Compound & Space group & Functional & Formation energy [eV per atom] \\
\hline
rhombohedral BaBi2O4 & R-3m & r2SCAN+D3(BJ) & -1.8 \\